Simulation summary

Sr2ScGaS5 in Cmc21
functional: DFT (r2SCAN)
valence-band separation Ev1 − Ev2: 0.00 eV

YZnInTe3 in #62
functional: r2SCAN+rVV10
valence-band separation Ev1 − Ev2: 0.00 eV

AuInCl4 in I-4
functional: r2SCAN+rVV10
valence-band separation Ev1 − Ev2: 0.00 eV

Ba3Bi2O in #55
functional: r2SCAN+rVV10
valence-band separation Ev1 − Ev2: 0.00 eV

BaNbO2N in #99
functional: DFT (r2SCAN)
valence-band separation Ev1 − Ev2: 0.00 eV

C6H8Cl2F3N3 in #63
functional: r2SCAN+rVV10
valence-band separation Ev1 − Ev2: 0.95 eV

Rb5AgP2 in #194
functional: r2SCAN+rVV10
valence-band separation Ev1 − Ev2: 0.00 eV

Sr(NH3)2Cl2 in #12
functional: r2SCAN+rVV10
valence-band separation Ev1 − Ev2: 0.25 eV